Simulation summary

Hf2Sn (I4/mmm), (001) surface, 14.4 Å film
functional: vdW-DF-C09
density of states within about 0.2 eV of the Fermi level: 1.171 states/eV per atom

MnNi3 (100) (I4/mmm, #139), slab thickness = 3.5 Å
functional: HSE06
density of states within about 0.2 eV of the Fermi level: 0.192 states/eV per atom
spin polarisation near the Fermi level: -23.28 %
largest spin moment on one atom: 4.253 μB